Computed values

ωB97M-V//r2SCAN+rVV10 gives benzene adsorbed on amorphous SiO2 with 4.1 OH per nm² (non-dissociative adsorption, θ = 0.69 nm⁻²) (remark: the same calculation in r2SCAN+rVV10 missed its lab check; one small patch, and a learned potential made the glass; the surface is metastable, as it has a lower form) an adsorption energy (negative if bound) of -0.71 eV.